Simulation summary

Within r2SCAN+U+rVV10, NiBF5 (I-4, tetragonal) (remark: the magnetic order is undecided) is found to have a magnetic moment per atom of 0.29 μB per atom.

Within r2SCAN, Al4CoSr (Pmma, orthorhombic) is found to have a mean atomic volume of 18.9 Å^3/atom.